Computed values

| crystal | symmetry | case | theory | computed band gap [eV] |
|---|---|---|---|---|
| tetragonal Ag2MgSiTe4 | No. 82 | - | HSE06 | 1.8 |
| tetragonal Mo3GeSi5 | No. 107 | -1% biaxial strain in the (110) plane | PBEsol+DMFT | 0.0 |